Crystal & Symmetry & Theory & Real relative permittivity (n² − k²) at 633 nm & Imaginary part of the dielectric constant at a wavelength of 633 nm \\
\hline
Ag6LaCa2 & P6/mmm & r²SCAN & -13 & 11 \\
Au2SrGe & Cmcm & r²SCAN & 5.5 & 17 \\